crystal; symmetry; theory; effective hole mass parallel to the ab plane [m_0]; m_h* along c [m_0]
NaPd2S3; P-3m1; r2SCAN; 2.2; 4.0